DFT results

crystal  symmetry  system  method  remark  result
MoSi2  I4/mmm  free-standing 1.19 nm thick (101) film, 12 atomic layers, both faces Si-terminated and cut 0.99 Å above the next Mo layer, with 7.4 O atoms/nm² adsorbed in an ordered layer on the top face, 300 K, current along [010]  PBEsol on rescaled r²SCAN geometries  not checked against measurements  ballistic conductance per unit width at E − EF = -0.2 eV 8.23 G₀/nm; ballistic conductance per unit width at E − EF = -0.1 eV 8.51 G₀/nm; ballistic conductance per unit width at E − EF = +0.1 eV 5.77 G₀/nm; ballistic conductance per unit width at E − EF = +0.2 eV 5.54 G₀/nm
Re (rhenium)  P6_3/mmc, No. 194  unsupported (0001) film with a thickness of 0.67 nm, made, 3-layer slab at 300 K, current in the [11-20] direction  PBEsol on rescaled r²SCAN geometries  not checked against measurements  ballistic conductance normalised to width 15.9 G₀/nm; ballistic conductance per unit cross-sectional area 1.85 ×10¹⁵ S/m²; ballistic G/A as a fraction of the bulk value 1.60; ratio of electrical conductivity to that of the bulk for a common constant relaxation time 1.64
NbP  I41md  free-standing 0.66 nm thick (112) film, 6 atomic layers, unlike faces with the top one Nb-terminated, with 3.4 F atoms/nm² adsorbed in an ordered layer on the top face, 300 K, current along [11-1]  r2SCAN  not checked against measurements; magnetic here, unlike the bulk, perhaps spuriously; functionals differ widely on its moments; another spin state competes  ballistic conductance per unit width at E − EF = -0.2 eV 1.96 G₀/nm; ballistic conductance per unit width at E − EF = -0.1 eV 1.57 G₀/nm; ballistic conductance per unit width at E − EF = +0.1 eV 1.20 G₀/nm; ballistic conductance per unit width at E − EF = +0.2 eV 1.42 G₀/nm
Ti (titanium)  P6_3/mmc, No. 194  unsupported (0001) film with a thickness of 0.93 nm, made, 4-layer slab at 300 K, current in the [11-20] direction  PBEsol on rescaled r²SCAN geometries  not checked against measurements; the relaxation wasn't fully converged; functionals differ widely on its moments  ballistic conductance per unit width at E − EF = -0.2 eV 11.1 G₀/nm; ballistic conductance per unit width at E − EF = -0.1 eV 11.8 G₀/nm; ballistic conductance per unit width at E − EF = +0.1 eV 11.7 G₀/nm; ballistic conductance per unit width at E − EF = +0.2 eV 12.0 G₀/nm